Computed values

Q: What does GGA-PBEsol give for tetragonal HfTeH<sub>2</sub> (P4/mmm)?
A: The density of states within about 0.4 eV of the Fermi level is 0.370 states/eV per atom.

Task: estimate the GFN1-xTB (tight binding) result for a substitutional In impurity at the Ge site in rhombohedral GeSi<sub>7</sub> (R3) (1 in every 4 substituted).
Answer: density of states within about 0.4 eV of the Fermi level 0.263 states/eV per atom

Q: What does GGA-PBE give for TaTiAl8 (P2/m)?
A: The density of states within about 0.4 eV of the Fermi level is 0.549 states/eV per atom, the shear modulus (Hill average) is 43.11 GPa, the Young's modulus (Hill average) is 112.8 GPa, the highest zone-centre vibration of the computed cell is 351.4 cm⁻¹ and the energy of mixing from TiAl4 and TaAl4 in the R-3m structure is -2.940 meV/atom.

Q: What does GGA-PBEsol give for the neutral Al vacancy (site 2 of 2) in tetragonal SnAl<sub>3</sub> (I4/mmm) (calculated in a cell of 32 atoms) (remark: doubtful)?
A: The density of states within about 0.4 eV of the Fermi level is 0.486 states/eV per atom.

Task: estimate the optB88-vdW result for a neutral Ta-on-Ti antisite (site 1 of 2) in trigonal Ti<sub>3</sub>TaN<sub>4</sub> (P-3m1) (calculated in a cell of 32 atoms).
Answer: density of states within about 0.4 eV of the Fermi level 0.586 states/eV per atom

Task: estimate the DFT-LDA result for the neutral B vacancy (site 1 of 2) in hexagonal RuReB<sub>4</sub> (P-6m2) (calculated in a cell of 24 atoms).
Answer: density of states within about 0.4 eV of the Fermi level 0.289 states/eV per atom

Task: estimate the revPBE result for a substitutional Fe impurity at the Co site in rhombohedral NiCoMoSi<sub>3</sub> (R3m) (Fe doping level: 25%) (remark: doubtful: the average over energy may be far from the value at the Fermi level itself, and can even change the other way).
Answer: density of states within about 0.4 eV of the Fermi level 0.505 states/eV per atom

Q: What does r²SCAN+rVV10 give for a substitutional N impurity at the C site (next to 3 Cr and 3 Mo) in trigonal MoCrTaC<sub>3</sub> (P3m1) (+1% biaxial strain in the (0001) plane, 1/12 doping)?
A: The density of states within about 0.4 eV of the Fermi level is 0.322 states/eV per atom, the spin polarisation near the Fermi level is 10.86 %, the net spin moment of the cell is 9.468 μB and the largest spin moment on one atom is 2.209 μB.

Task: estimate the DFT-LDA result for a substitutional Fe impurity at the Rh site (8-fold site) in orthorhombic Al<sub>6</sub>CoRh<sub>3</sub>Ru<sub>2</sub> (Pmmm) (Fe doping level: 16.7%).
Answer: density of states within about 0.4 eV of the Fermi level 0.438 states/eV per atom, spin polarisation near the Fermi level -29.27 %, net spin moment of the cell 1.711 μB and largest spin moment on one atom 1.537 μB

Q: What does r2SCAN meta-GGA give for a substitutional Zr impurity at the Hf site (site 3 of 5) in monoclinic VHf<sub>5</sub>C<sub>2</sub>N<sub>4</sub> (Cm) (1 in every 15 substituted)?
A: The density of states within about 0.4 eV of the Fermi level is 0.230 states/eV per atom, the spin polarisation near the Fermi level is 10.53 %, the net spin moment of the cell is 5.149 μB and the largest spin moment on one atom is 1.521 μB.

Task: estimate the GGA-PBEsol result for the neutral Zr vacancy (site 1 of 2) in orthorhombic NbZr<sub>3</sub>N<sub>4</sub> (Cmmm) (calculated in a cell of 32 atoms).
Answer: density of states within about 0.4 eV of the Fermi level 0.289 states/eV per atom

Q: What does DFT-LDA give for the neutral C vacancy (next to 6 Ta) in trigonal Ta<sub>2</sub>HfC<sub>3</sub> (P-3m1) (calculated in a cell of 24 atoms)?
A: The density of states within about 0.4 eV of the Fermi level is 0.288 states/eV per atom.

Task: estimate the DFT-LDA result for cubic V<sub>3</sub>Al (Fm-3m).
Answer: density of states within about 0.4 eV of the Fermi level 1.145 states/eV per atom

Task: estimate the r²SCAN+D4 result for hexagonal Mg<sub>2</sub>Ca (P6<sub>3</sub>/mmc).
Answer: density of states within about 0.4 eV of the Fermi level 0.598 states/eV per atom

Task: estimate the GGA-PBE result for Ni substituting for Mo in Mo (Im-3m) (1 in 32).
Answer: density of states within about 0.4 eV of the Fermi level 0.729 states/eV per atom

Q: What does r2SCAN meta-GGA give for a substitutional Al impurity at the Sn site in tetragonal SnGa (I-4m2) (1 in every 16 substituted)?
A: The density of states within about 0.4 eV of the Fermi level is 0.509 states/eV per atom.

Q: What does r²SCAN+D3(BJ)-ATM give for neutral interstitial Mo in orthorhombic ReMo<sub>3</sub>S<sub>8</sub> (Pmm2) (calculated in a cell of 24 atoms) (remark: doubtful: the cells may differ in a second way, such as a distortion that only some of them made, so their differences needn't come from the stated change)?
A: The density of states within about 0.4 eV of the Fermi level is 0.330 states/eV per atom.

Task: estimate the PBE+D3(BJ) result for a substitutional In impurity at the Sn site in trigonal SnTiS<sub>2</sub>Se<sub>2</sub> (P3m1) (1 in every 4 substituted).
Answer: density of states within about 0.4 eV of the Fermi level 0.277 states/eV per atom

Q: What does GGA-PBEsol give for rhombohedral Al<sub>2</sub>Zr<sub>5</sub>C<sub>3</sub> (R-3m)?
A: The density of states within about 0.4 eV of the Fermi level is 0.350 states/eV per atom.

Task: estimate the PBE+D3(BJ) result for PbSn2O3 (P21/m).
Answer: density of states within about 0.4 eV of the Fermi level 0.034 states/eV per atom

Q: What does GGA-PBEsol give for the neutral Ge vacancy in hexagonal AuLaGe (P6<sub>3</sub>mc) (calculated in a cell of 24 atoms)?
A: The density of states within about 0.4 eV of the Fermi level is 0.431 states/eV per atom.

Q: What does optB86b-vdW give for a substitutional Bi impurity at the Ge site in tetragonal tungsten digermanide (WGe<sub>2</sub>) (I4/mmm) (1 in every 18 substituted) (remark: doubtful: the average over energy may be far from the value at the Fermi level itself, and can even change the other way)?
A: The density of states within about 0.4 eV of the Fermi level is 0.288 states/eV per atom.

Task: estimate the r2SCAN meta-GGA result for a substitutional Ir impurity at the Pt site (next to 4 Co and 8 Cu) in tetragonal Cu<sub>3</sub>Pt<sub>2</sub>Co<sub>3</sub> (P4mm) (Ir doping level: 25%).
Answer: density of states within about 0.4 eV of the Fermi level 0.648 states/eV per atom, spin polarisation near the Fermi level -57.06 %, net spin moment of the cell 13.75 μB and largest spin moment on one atom 2.071 μB

Task: estimate the GGA-PBEsol result for a substitutional O impurity at the N site (next to 2 Hf and 4 Zr) in monoclinic ZrHfN<sub>2</sub> (C2/m) (O doping level: 25%).
Answer: density of states within about 0.4 eV of the Fermi level 0.336 states/eV per atom